{"formula": "corundum (aluminum oxide)", "case": "Hf_Al–C_O complex, charge -1, C1 symmetry, local vibrational mode: the highest of 2", "xc": "RPBE at r2SCAN's lattice", "remark": "its lab check passed, but had no case like this", "harmonic wavenumber ν̃ [cm⁻¹]": 1051}
{"formula": "H-terminated Si(100)-(2×1) (one H per dimer atom)", "case": "band of the Si-H stretch of SiH bonded to three Si (one mode per cell) at the reacting site before the step Si-H* + BCl3 → Si-BCl2* + HCl, cell area 1.2 nm²", "xc": "rev-vdW-DF2", "band position (harmonic approximation) [cm⁻¹]": 2081}
{"formula": "α-cristobalite SiO2(101) with 4.9 single silanols per nm²", "case": "band of the wag of SiH2 bonded to two O (mixed with the Si-O stretch of OH bonded to Si; one mode per cell) at the reacting site after the step O-SiH2I* + H2O → O-SiH2(OH)* + HI (earlier: SiH2I2 binds at O-H and loses I as HI), 1.6 nm² cell", "xc": "DFT (PBEsol)", "remark": "such values missed their lab check in r2SCAN+rVV10; the product may have lower forms", "band position (harmonic approximation) [cm⁻¹]": 893}
{"formula": "Si3N4 (amorphous, surface NH2: 4.3 nm⁻², surface NH: 4.3 nm⁻²)", "case": "band of the rock of NH2 bonded to Si (the lower in wavenumber of 2 such; 4 modes per cell), cell area 1.2 nm²", "xc": "rev-vdW-DF2", "remark": "such values missed their lab check in r2SCAN+rVV10; one small patch, and a learned potential made the glass", "intensity-weighted average harmonic wavenumber [cm⁻¹]": 859}
{"formula": "m-hafnia", "case": "H_i–V_O complex, charge -2, at a 4-fold site of O, C1 symmetry, local vibrational mode: the 2nd highest of 3", "xc": "PBEsol at r2SCAN's lattice", "harmonic wavenumber ν̃ [cm⁻¹]": 1196}
{"formula": "4H-silicon carbide", "case": "N_i–N_i complex, 4H polytype, charge 0, C1 symmetry, local vibrational mode: the 4th highest of 5 found about its light atoms", "xc": "r2SCAN meta-GGA", "remark": "may lie within the host's longitudinal optical band", "harmonic wavenumber ν̃ [cm⁻¹]": 970, "harmonic frequency with ¹⁵N substituted for ¹⁴N at both N atoms of the defect [cm⁻¹]": 966}
{"formula": "(110)-oriented germanium with hydrogen surface termination outside the reaction site", "case": "band of the bend of GeH bonded to three Ge (4 modes per cell) at the reacting site after the step SiH3CH3(g) → SiH2CH3* + H* (at two bonded surface atoms (bare Ge and bare Ge)), cell area 1.4 nm²", "xc": "rev-vdW-DF2", "remark": "the product may have lower forms", "intensity-weighted average harmonic wavenumber [cm⁻¹]": 550}